Simulation summary

formation of [Zn(C₃H₂O₄)₂(H₂O)]²⁻ from [Zn(C₃H₂O₄)(H₂O)₄] and C₃H₂O₄²⁻ with release of 3 H₂O in aqueous solution, ligand, in any protonation state: malonate
functional: PBE0-D3(BJ)/SMD//B3LYP-D4 with 12 explicit outer waters
remark: the same calculation in ωB97M-V/SMD missed its lab check; the method's mean absolute error on like measurements is 2.2 log units
log K for binding at 25 °C: 3.6

[Cu(C₅H₇O₂)(H₂O)₄]+ (solvent: water), octahedral, doublet, ligand bound by 2 carbonyl O; ligand, in any protonation state: acetylacetonate
functional: ωB97M-V/SMD//B3LYP-D4 with no outer waters
ε_HOMO: -8.964 eV
lowest virtual orbital energy ε_L (possibly a diffuse state): -0.420 eV
gas-to-solution transfer energy (continuum solvent model): -265.3 kJ/mol
molecular dipole moment referenced to the center of mass: 4.35 D

amorphous 3:1:1 indium-gallium-zinc oxide, O atom (bonded to 1 In, 1 Ga and 1 Zn; 2.53 Å from the defect) at an O vacancy (charge +2; the missing O was bonded to 1 In and 2 Ga; nearest metals Ga at 2.0 Å, In at 2.1 Å, Ga at 2.3 Å, Zn at 2.7 Å and In at 3.4 Å)
functional: r2SCAN
remark: such values missed their lab check; a learned potential made the glass; the sign means little, as η is near 1
¹⁷O quadrupole coupling C_Q (eQV_zz/h): -3.62 MHz
asymmetry parameter η of the electric field gradient tensor: 0.93

gas-phase dissociative ionization e⁻ + FeCpCl(CO)2 → FeCpCl(CO) + CO⁺ + 2 e⁻
functional: ωB97M-V//ωB97X-D3(BJ)
remark: not checked against measurements; a ground state's spin is unsure
reaction threshold energy from thermochemistry at 0 K: 15.01 eV

SiMe3(NMe2) adsorbed on β-Si3N4(0001) with 6.0 F and 6.0 NH per nm², coverage 0.67 per nm², intact
functional: RPA@PBEsol//r2SCAN+rVV10
remark: not checked against measurements
ΔE_ads (negative means binding): -0.34 eV

adsorbate-free CoSi₂(111) cut to expose an intact Si-Co-Si sandwich layer, surface Si atom (bonded to 3 Co and 3 Si, and to O of the adsorbate; level with the adsorbate-free surface's top heavy atom) beside reacted H2O2 (split into OH (on Si) and OH (on Co and Si)), surface coverage 0.91 nm⁻²
functional: r2SCAN+rVV10
remark: other products may be lower
minimum bond distance r_min(Si–Co): 2.27 angstrom
distance from Si to its farthest bonded Co neighbor: 2.32 angstrom
smallest bonded Si–Si distance: 2.56 angstrom
longest Si–Si bond: 2.60 angstrom
Si(surface)-O(adsorbate) bond distance: 1.68 angstrom

tetragonal (P42/nmc) HfO2 with Ca on 6.25% of the cation sites and compensating vacancies on 3.12% of the O sites, clamped to the polar phase's (111) plane at -2% biaxial strain, in its own lowest orientation, one quasi-random Hf30Ca2O62 cell
functional: r2SCAN+rVV10
remark: the tetragonal cell is distorted, and is tetragonal only on average
mean BEC of Ca: 2.54 e
mean BEC of Hf: 5.16 e
mean BEC of O: -2.58 e

cubic BAs (space group F-43m), Zr on B's site
functional: DD-RSH-CAM
remark: a further charge may be stable; this method missed its lab check
highest stable charge state: 1 e
minimum stable charge q_min: 0.00 e

aqueous SiH2-SiH2 in the ring SiH2(SiH2)5, before the bond indicated by the dash is attacked
functional: ωB97M-V/SMD//B3LYP-D4
WBI(Si–Si_leaving): 1
partial charge on the central Si from IAO population analysis: 0.22 e
net atomic charge of the leaving Si from IAO population analysis: 0.22 e
ε_HOMO: -9.508 eV
lowest virtual orbital energy ε_L (possibly a diffuse state): 0.819 eV

the reaction hfac* + H2O2* → Hhfac* + OOH* on Ir(111), Hhfac: hexafluoroacetylacetone (enol), hfac: hexafluoroacetylacetonate
functional: harmonic transition-state theory on r2SCAN+rVV10//rev-vdW-DF2
remark: the same calculation in rev-vdW-DF2 missed its lab check on barriers; a lower minimum lies just before the saddle
log10 of the forward reaction rate per site in s⁻¹ at unit coverages and 200 °C: 12.9
log10 of the forward reaction rate per site in s⁻¹ at unit coverages and 300 °C: 12.8
log10 of the forward reaction rate per site in s⁻¹ at unit coverages and 400 °C: 12.7

product complex of the gas-phase silylation Cu(iPr-amd) + Si2H6 → Cu(SiH3) + SiH3N(C(CH3)(NCH(CH3)2))(CH(CH3)2), singlet; iPr-amd: N,N'-diisopropylacetamidinate
functional: ωB97X-D3(BJ)
S_rel (298 K, 1 bar, separated reactants as zero): -170.0 J/(mol K)
Hirshfeld group charge Q of the atoms originating from the first reactant: 0.29 e

an isolated pair of neutral Be and V atoms, lowest electronic state found, spin-unrestricted
functional: scalar-relativistic ωB97M-V
remark: unlike r2SCAN's
N↑ − N↓ at 1.3 Å separation: 1
N↑ − N↓ at 1.5 Å separation: 3